{"compound": "Si(111) with one H on each top Si atom", "system": "etch step (*Si)3SiH + HF(g) + HF(g) → (*Si)3SiF + HF(g) + H2(g) (HF replacing H, with a second HF as the proton's relay), in-plane supercell area: 1.15 nm2", "method": "r2SCAN+rVV10", "remark": "not checked against measurements", "combined adsorption energy of the two reactant molecules before reaction (negative = exothermic) [eV]": -0.51, "ΔE_rxn (separated reactants → separated products) [eV]": -1.02, "ΔE from separated reactants to adsorbed products, prior to desorption [eV]": -1.35, "energy required to desorb both product molecules into the gas phase [eV]": 0.32}
{"compound": "NH2/NH-terminated β-Si3N4(0001) (6.0 NH2 nm⁻², 6.0 NH nm⁻²)", "system": "reaction N-BCl2* + NH3 + NH3 → N-BCl(NH2)* + NH3·HCl (co-reactant's ligand exchange; following N-H* + BCl3 → N-BCl2* + HCl; the grafted B is bonded to one NH of the surface), 1.50 nm² simulation cell", "method": "ωB97M-V//r2SCAN+rVV10 with a CCSD(T) cluster correction", "remark": "not checked against measurements", "ΔE_coads, both molecules before reaction, negative means bound [eV]": -1.31, "energy of the adsorbed products relative to the separated reactants, before desorption [eV]": -1.30}
{"compound": "α-cristobalite SiO2(101) with 4.9 single silanols per nm²", "system": "reaction O-Hf(C5H5)(NMe2)2* + H2O + H2O → O-Hf(C5H5)(NMe2)(OH)* + HNMe2 + H2O (co-reactant's ligand exchange; following O-H* + HfCp(NMe2)3 → O-Hf(C5H5)(NMe2)2* + HNMe2; the grafted Hf is bonded to one O of the surface), 1.63 nm² cell", "method": "ωB97M-V//r2SCAN+rVV10", "remark": "not checked against measurements", "ΔE_coads, both molecules before reaction, negative means bound [eV]": -0.56, "ΔE_rxn from the separated reactants to the separated products [eV]": -0.50, "overall reaction energy at the best site found, separated reactants to separated products [eV]": -0.61, "energy of the adsorbed products relative to the separated reactants, before desorption [eV]": -1.49, "energy change on desorption of both gaseous reaction products [eV]": 0.99}